DFT results

Crystal	Case	Theory	Remark	Reaction energy ΔE for V_O (charge +2) + ½N₂ → filled site (charge -1) with E_F at the conduction band minimum (negative if favourable) [eV]
amorphous gallium zinc oxide (5:1 Ga:Zn) with one O replaced by N	average over 4 sites with 2 Ga and 1 Zn in the first shell of the replaced oxygen	HSE06	a learned potential made the glass; not checked against measurements, and a related check on crystals missed; the sites that gave a value needn't be typical	-1.85